## oxygen-vacancy–hydrogen complex near the interface of an amorphous Al2O3 film on amorphous SiO2, a-Al2O3 side of interface 2, d = 1.2 Å
HSE06 hybrid DFT results
remark: one site in one model; a lower structure may be missing; not checked against measurements
hydrogen binding energy with respect to interstitial H 4.3 Å into amorphous SiO2 (positive = bound), Fermi level in the middle of the amorphous Al2O3 band gap: 0.35 eV